Simulation summary

r2SCAN gives YAlSe3 (100) (Pm, monoclinic) (remark: may be polar) a surface energy per unit area of 0.3 J m⁻². r2SCAN gives Na3CuO2 (121) (Ibam, orthorhombic) a surface energy per unit area of 0.6 J m⁻². r²SCAN+rVV10 gives Cu3HfTe4 (311) (P-43m, cubic) a surface energy per unit area of 0.7 J m⁻². r²SCAN+rVV10 gives Bi2ScS4Br (001) (Pnma, orthorhombic) (remark: perhaps lowered by a distortion) a surface energy per unit area of 0.2 J m⁻². r²SCAN+rVV10 predicts that Li3IrIn4 (001) (I4/mmm, tetragonal) has a surface energy per unit area of 1.0 J m⁻². r2SCAN predicts that HfTa3N6 (10-1) (P2_1/m, monoclinic) has a surface energy per unit area of 1.5 J m⁻². r2SCAN predicts that the (31-1) surface of Fe2TiO5 (C2/c) has a surface energy per unit area of 1.2 J m⁻². r2SCAN predicts that Pb4TiO6 (100) (Cc, monoclinic) (remark: perhaps lowered by a distortion) has a surface energy per unit area of 0.2 J m⁻².